DFT results

a-InGaZnO4, Ga atom (neighbours O at 1.89, 1.94, 1.97 and 1.99 Å; H at 1.64 Å; nearest metal In at 2.97 Å; 1.64 Å from the defect) at an O vacancy holding one H (charge 0; as H on metal; the missing O was bonded to 2 In, 1 Ga and 1 Zn; nearest metals Ga at 2.1 Å, In at 2.2 Å, Zn at 2.3 Å, In at 2.3 Å and Zn at 3.3 Å)
functional: r2SCAN
remark: a learned potential made the glass; the structure isn't a minimum in HSE06; it may ionize in a larger cell; this form is never the stable one in HSE06
Ns↑ − Ns↓ in the atom's PAW sphere: 0.009 electrons
p-electron spin moment of the atom within its PAW sphere: 0.013 electrons
local d spin magnetization in the PAW sphere: 0.003 electrons